Simulation summary

PBEsol gives ScNb2Ru3 (space group P4/mmm) a ΔEf of -0.4 eV/atom. r2SCAN predicts that CaMgAgAu (space group Cm) has a D(E) averaged from about 0.4 eV below to about 0.4 eV above EF of 0.436 states/eV per atom, a frequency of the highest optical mode at Γ in the computed cell of 255.2 cm-1 and a formation energy referenced to the R3̄m phases of CaMgAu₂ and CaMgAg₂ of -14.50 meV atom⁻¹.